{"formula": "4H-SiC", "sg": "P63mc", "case": "Rh_i, 4H polytype, charge +2, spin 1/2, about Cs symmetry, nucleus: Si with 4 C at 1.86 to 1.88 Å, 4.05 Å from the atom with the most spin", "xc": "PBEsol on HSE06 geometries", "remark": "the isotropic part lacks core polarization", "isotropic ²⁹Si hyperfine coupling a [MHz]": -51.2, "axial ²⁹Si hyperfine coupling b (A∥ = a + 2b) [MHz]": -7.65}